DFT results

hexagonal WO3 (P6/mmm), +1.6% uniaxial strain along [0001], other dimensions held | DFT-PBEsol | strain energy: 6.466 meV atom⁻¹ | uniaxial stress (tension positive): 8.755 GPa
type-VIII clathrate Si, uniaxially strained by +3.6% along [001], zero transverse strain | SevenNet-l3i5 (machine-learned potential) | strain energy: 11.01 meV atom⁻¹ | uniaxial stress (tension positive): 4.243 GPa
Bi1 In3 O6 (No. 146), biaxial ε_∥ = +1%, (11-20) plane | MACE-MPA-0 (machine-learned potential) | strain energy: 1.534 meV atom⁻¹ | mean in-plane normal stress in the tension-positive convention: 1.728 GPa
Ge3Si3N8 (C2), +2.25% biaxial strain in the (010) plane, other dimensions held | MACE-MPA-0 (machine-learned potential) | strain energy: 15.15 meV atom⁻¹ | mean in-plane normal stress in the tension-positive convention: 9.505 GPa
Si2 Ti1 Zr1 (No. 31), biaxial ε_∥ = -3%, (001) plane | PET-OMAD-S (machine-learned potential) | strain energy: 29.16 meV atom⁻¹ | mean in-plane normal stress in the tension-positive convention: -10.29 GPa
Al1 As1 Ga2 P2 (No. 156), uniaxial strain ε = +2% along [1-100] | GFN1-xTB (tight binding) | strain energy: 2.498 meV atom⁻¹ | uniaxial stress (tension positive): 1.824 GPa
B2 Fe1 Ni1 (No. 31), biaxial ε_∥ = +1%, (001) plane | DFT (LDA) | strain energy: 2.512 meV atom⁻¹ | mean in-plane normal stress in the tension-positive convention: 5.224 GPa
diamond (C), biaxial ε_∥ = -1.5%, (111) plane | non-SCC DFTB (tight binding) | strain energy: 11.42 meV atom⁻¹ | mean in-plane normal stress in the tension-positive convention: -22.28 GPa
L11 PtCu, biaxial ε_∥ = +2%, (0001) plane | EAM (force field) | strain energy: 10.06 meV atom⁻¹ | mean in-plane normal stress in the tension-positive convention: 6.135 GPa
Cu3 S2 Se1 (No. 187), uniaxial strain ε = +1.2% along [0001] | SevenNet-l3i5 (machine-learned potential) | strain energy: 1.024 meV atom⁻¹ | uniaxial stress (tension positive): 1.506 GPa
pre-perovskite PbTiO3 (I4/m), +0.75% biaxial strain in the (001) plane | PET-MAD-S 1.6 (machine-learned potential) | strain energy: 0.470 meV atom⁻¹ | mean in-plane normal stress in the tension-positive convention: 0.678 GPa
Hf1 Mo1 N2 (No. 187), biaxial ε_∥ = +1.6%, (10-10) plane | MACE-MPA-0 (machine-learned potential) | strain energy: 9.322 meV atom⁻¹ | mean in-plane normal stress in the tension-positive convention: 8.262 GPa